binary-encounter-Bethe (BEB) theory on G0W0 levels//ωB97X-D3(BJ) gives gaseous C3H6 (name: propene) (remark: not checked against measurements) an electron-impact ionization rate coefficient (Maxwellian electrons, kT = 2 eV) of 1.7e-16 m³/s, an electron-impact ionization rate coefficient (Maxwellian electrons, kT = 3 eV) of 1.5e-15 m³/s, an electron-impact ionization rate coefficient (Maxwellian electrons, kT = 5 eV) of 1e-14 m³/s and an electron-impact ionization rate coefficient (Maxwellian electrons, kT = 10 eV) of 5.6e-14 m³/s.
r²SCAN predicts that Pt_Si–H complex near the interface of HfO2/SiO2 on Si0.75Ge0.25(001) strained to Si (3.1 Å into Si0.75Ge0.25 from interface 1 (top (001) face of Si0.75Ge0.25, in contact with SiO2)) (remark: one site in one model; shallow levels aren't counted) has a stable charge with the Fermi level at the VBM of Si0.75Ge0.25 of 0.00 e and a stable charge with the Fermi level at the CBM of Si0.75Ge0.25 of -1 e.
HSE06 on r2SCAN geometries predicts that an O atom (bonded to 1 Ga and 3 Zn at 1.81 to 2.36 Å) in amorphous In-Ga-Zn-O (In:Ga:Zn = 1:3:6) (defect-free, melt-quenched sample 5) (remark: such values missed their lab check; a learned potential made the glass) has a quadrupole coupling C_Q of ¹⁷O of 4.29 MHz.
RPBE on rescaled r2SCAN geometries predicts that the Mn-H pair (Mn on Al's site and interstitial H) in Al (aluminium) in Fm-3m (cell with 108 lattice sites, defect–defect distance 1.70 Å, 4 bridging host atoms, H 5-fold coordinated to Al) (remark: not checked against measurements; the functionals find different magnetic states; may not be converged with the k-mesh) has a binding energy (positive if they attract) of 0.121 eV.
r2SCAN molecular dynamics predicts that the recoil ejection of NH3 from the surface of AlN(0001):NH2(0.75 ML)+NH3(0.25 ML) on top Al atoms (1.00 nm² cell, 0 K, one simulation of a 2.618 eV kick along the outward normal to the whole NH3 unit, which is anchored by 1 N-Al bond and whose N sits 0.61 Å below the top atom) (remark: may be off, as the trajectory didn't conserve energy well) has a gain in potential energy (at 154.3 fs) of 2.30 eV.
r2SCAN+rVV10 gives the band of the bend of OH bonded to Si (mixed with the Si-O stretch of OH bonded to Si; the higher in wavenumber of 2 such; one mode per cell) at the reacting site before the step O-HfCl3* + N2H4 → O-HfCl2(NHNH2)* + HCl (earlier: HfCl4 binds at O-H and loses Cl as HCl) on α-cristobalite SiO2(101) slab bearing 4.9 single silanols (≡Si-OH) per square nanometer of surface (1.6 nm² supercell) (remark: not checked against measurements) an infrared intensity (per cell, field normal to the surface) of 52 km/mol.
r2SCAN+rVV10 gives the reaction Si-C + HBr → Si-Br + H-C of one molecule with one Si-C bond in amorphous silicon oxycarbide with 9% C and no H (modelled as Si42C10O64) (at one 1.97 Å bond picked for a low product, with the attacked Si bonded to 3 O and 1 C, and the leaving C to 4 Si at angles of 100°, 110° and 111° to the bond) (remark: this method missed its lab check on reaction energies; the glass is a bond-switching model) a reaction energy (from the free gas and the empty glass, negative if favourable) of -2.32 eV.
DD-PBE0 on HSE06 geometries predicts that Al on Ge's site next to Ga on Ge's site in rutile GeO2 in P42/mnm (charge 0, spin 1, about Cs symmetry, nucleus: O with 3 Ge at 1.89 to 1.90 Å, 4.91 Å from the atom with the most spin, mean of 2 alike) has an isotropic ¹⁷O hyperfine coupling a of -2.08 MHz, an axial ¹⁷O hyperfine coupling b (A∥ = a + 2b) of -2.84 MHz, a quadrupole coupling eQVzz/h of ¹⁷O of 7.71 MHz and a net spin on the atom (in its Voronoi cell) of 0.029 electrons.
r2SCAN+rVV10 predicts that a slab of Pca2_1 Hf0.5Zr0.5O2(111) in contact on both sides with the (111) surface of short-circuited iridium electrodes (6 cation planes thick, ordered alloy, fcc Ir strained to fit the film, abrupt single-domain model, polarization counted from cubic fluorite, with 1/2 O added and 1/2 H added for each outermost cation at its top interface) (remark: not checked against measurements; such voltages were far off in lab checks, mostly with the wrong sign) has a built-in voltage (top electron barrier minus bottom, at zero displacement field) of 0.43 V.
B2GP-PLYP-D3(BJ)//ωB97X-D3(BJ) gives the gas-phase dissociative ionization e⁻ + YCl2(NMe2) → YCl(NMe2) + Cl⁺ + 2 e⁻ (remark: not checked against measurements) a thermochemical threshold energy at 0 K of 18.27 eV.
DD-PBE0 on HSE06 geometries predicts that the (Li_Ga + Ti_Ga) complex in monoclinic gallia (charge +2, spin 3/2, on the Ga site with 4 O at a mean 1.84 Å and the Ga site with 6 O at a mean 2.00 Å, about Cs symmetry, nucleus: Ga with 4 O at 1.82 to 1.89 Å, 3.54 Å from the atom with the most spin, mean of 2 alike) (remark: the ground state is unsure; the isotropic part lacks core polarization) has an isotropic ⁶⁹Ga hyperfine coupling a of -25.8 MHz and an axial ⁶⁹Ga hyperfine coupling b (A∥ = a + 2b) of 0.42 MHz.
rev-vdW-DF2 on r2SCAN+rVV10 geometries predicts that a single Ne atom on free-standing monolayer 1H-MoS2 with two S vacancies, one per face, as close together as possible (at the TS for diffusion through the layer) (remark: bonds of the sheet break open) has a net spin moment of 2 μB, a size of the largest atomic moment that opposes the main one (in its PAW sphere) of 0.83 μB and a size of the largest atomic moment (in its PAW sphere) of 1.32 μB.